Simulation summary

When Al2Pd6Ge (space group P-62m, #189) is calculated with r2SCAN meta-GGA, the density is 9.63 g/cm³, the energy above competing phases is 41 meV/atom, the cohesive energy is 4.65 eV/atom and the states at Fermi level is 0.34 per eV per atom. We ran r²SCAN+rVV10 on TiMn2O6 (space group P1, #1) and found that its largest atomic moment is 2.43 μB, its magnetisation is 0.00 T and its lead of parallel spins over the best other order is -23 meV per magnetic atom. When Mn3WO6 (space group R3) (double counting: following, kelvin: 600) is calculated with PBEsol+DMFT at 600 K, the magnetic ions' share of the states at the poorer edge of the gap by DMFT, taken as 0 if there is no gap or a wide band sets it is 2 % and the mean lasting moment of the Mn atoms by DMFT is 4.8 μB. When PtPoO4 (space group P21/c, #14) is calculated with r²SCAN+rVV10, the volume is 12.0 Å³/atom. When SnCdSb2 (space group Pmc21, #26) is calculated with r²SCAN+rVV10, the density is 5.73 g/cm³, the energy above competing phases is 20 meV/atom, the cohesive energy is 2.63 eV/atom and the states at Fermi level is 0.01 per eV per atom. When Ba2SiO4 (space group I-42m) is calculated with HSE06 hybrid DFT, the theoretical band gap is 4.76 eV. When GaFeRu2 (space group Fm-3m, #225) is calculated with r2SCAN meta-GGA, the energy of formation is -0.23 eV/atom. We ran PBEsol+U+V (U and V by linear response) on CoCrO5P (space group C2/c, #15) (element: Co) and found that its band gap by PBEsol+U+V is 3.56 eV. We ran r2SCAN meta-GGA on CaBe2B2O6 (space group P1) and found that its volume is 8.5 Å³/atom. We ran r2SCAN meta-GGA on RhCsBr3 (space group Pm-3m, #221) and found that its density is 5.43 g/cm³, its energy above competing phases is 128 meV/atom, its cohesive energy is 3.02 eV/atom and its states at Fermi level is 0.16 per eV per atom. When chalcopyrite InAuTe2 is calculated with r²SCAN+rVV10, the theoretical band gap is 0.00 eV. We ran r2SCAN meta-GGA on Mn2NiRaO6 (space group Cmcm, #63) and found that its volume is 13.8 Å³/atom. When SrHgCdF6 (space group Imm2) is calculated with r²SCAN+rVV10, the density is 6.66 g/cm³, the energy above competing phases is 15 meV/atom and the cohesive energy is 3.84 eV/atom. When strontium manganite (space group Pm-3m, #221) (ion: H, by: interstitial) is calculated with the learned potential PET-OMat (on structures that it relaxed and DFT didn't), the migration barrier for interstitial H, by a learned potential is 0.21 eV and the migration barrier for interstitial H in all three directions, by a learned potential is 0.21 eV. In the lab, Co5Y (P6/mmm) shows a density of 7.6 g/cm³ (X-ray density). When CaCu5-type Co5Y is calculated with DFT (PBE), the density is 7.69 g/cm³, the energy above competing phases is 21 meV/atom, the cohesive energy is 4.99 eV/atom and the states at Fermi level is 1.69 per eV per atom. When NH4SnI5 (space group R3m, #160) (non-spin-polarized) is calculated with r2SCAN meta-GGA, the volume is 35.3 Å³/atom. When AuCuPdMg (space group P4/nmm, #129) is calculated with r2SCAN meta-GGA, the density is 10.80 g/cm³, the energy above competing phases is 39 meV/atom, the cohesive energy is 3.68 eV/atom and the states at Fermi level is 0.26 per eV per atom. We ran HSE06 hybrid DFT on sodium thioantimonate (space group I-43m, #217) and found that its theoretical band gap is 3.10 eV. We ran DFT (PBE) on BP3N6 (space group P-1, #2) and found that its theoretical least direct gap is 3.78 eV. We ran r2SCAN meta-GGA on Ba2Yb(BO3)2 (space group C2/m) and found that its shear modulus is 39 GPa and its Young's modulus is 103 GPa. We ran HSE06 hybrid DFT on Cs3NaW2O8 (space group P-3m1) and found that its net moment is 0.00 μB/atom. When TmRhIn (space group P-62m) is calculated with DFT (PBE), the energy of formation is -0.74 eV/atom. When V2HfN3 (space group P2/c, #13) is calculated with r2SCAN meta-GGA, the theoretical least direct gap is 0.26 eV and the theoretical band gap with spin-orbit coupling is 0.14 eV. We ran r²SCAN+U on RuMnO4 (space group I41md, #109) (remark: the magnetic order is undecided) and found that its size of the spin polarisation at Fermi level is 0.0 %.